Q: What does r2SCAN+rVV10 give for BeCdSn2P4(1 1 0) surface in I-4, No. 82?
A: The surface energy is 0.95 J/m2.

Q: What does r2SCAN+U give for Nb4VO12 in P1, No. 1 (remark: the magnetic order is undecided)?
A: The magnetic moment is 0.06 μB/atom.

Q: What does r2SCAN meta-GGA give for LiMgAl2 in F-43m, No. 216?
A: The volume is 17.5 Å³/atom.

Q: What does r2SCAN meta-GGA give for Pd2Au5(1 0 0) surface in C2/c, No. 15?
A: The surface energy is 1.28 J/m2.